Simulation summary

Within mBJ, Sr3Sb2O8 (R-3m) is found to have a calculated bandgap energy of 4.67 eV.

Sb3AsBi12 (R3m) was studied in r2SCAN+rVV10, where its volume equals 34.9 Å³/atom.

BaPtBiO$_6$ (P$\bar{3}$1m, trigonal) was studied in DFT (PBEsol) (remark: doubtful: the average over energy may be far from the value at the Fermi level itself, and can even change the other way), where its near-Fermi-level density of states (DOS, window half-width ≈ 0.4 eV) equals 0.344 states/eV per atom.

Within BLYP+D3(BJ), SeO$_2$Cl$_2$ (Fdd2, orthorhombic) (remark: doubtful: it relaxed to a cell whose proportions differ from the given one's by over 8%) is found to have an effective mass of electrons of 0.58 m_0.

Within r2SCAN meta-GGA, NdCuIn$_3$ (I4mm, tetragonal) is found to have a net magnetic moment μ of 0.67 μ_B/atom.

HfV$_2$C$_2$ (Immm, orthorhombic) was studied in r2SCAN meta-GGA, where its ΔE$_f$ equals -0.79 eV atom⁻¹.

Within vdW-DF-cx, SnSi$_5$C$_2$ (Pmm2, orthorhombic) (shear strain of +1.8% between the [010] and [100] directions) is found to have a near-Fermi-level density of states (DOS, window half-width ≈ 0.2 eV) of 0.287 states/eV per atom, a total energy per atom referenced to zero strain of 0.894 meV atom⁻¹ and a shearing stress (τ) of 1.064 GPa.

Within SG4, LaAg$_5$Se$_4$ (C2/m, monoclinic) (+0.8% isotropic strain within the (100) plane) is found to have a volume of 23.3 Å³/atom.